Formula  Case  Theory  Remark  ¹⁷O QCC (C_Q) [MHz]
InGaZnO4 quenched into the amorphous state at 3 K ps⁻¹  O atom (bonded to 2 In and 1 Zn; 3.34 Å from the defect) at interstitial H (charge -1; as a hydroxyl; nearest metals Zn at 2.3 Å, Zn at 2.5 Å, In at 2.6 Å, In at 2.6 Å and Ga at 3.0 Å)  LAK on r2SCAN geometries  such values missed their lab check; a learned potential made the glass; it may ionize in a larger cell; metals trap two of the electrons, and in HSE06 such forms are almost never as stable as charge +1  4.43